First-principles data

r2SCAN shifted to the HSE06 gap run on HoY4N5 (I4/mmm) finished: n(E ⊥ c) at 589 nm = 3.01, nc(589 nm) = 3.02